NiUC₂ (P4/nmm) / DFT (r2SCAN) / ρλ along the worst axis 77.8 ×10⁻¹⁶ Ω m² / current spin polarisation P -11 %